Within DFT (PBEsol), UIrSi in Pnma, orthorhombic (+0.5% (001) biaxial strain) is found to have a longest distance from U to its first shell of neighbours of 3.399 Å and a strain normal to the (001) plane of -0.595 %.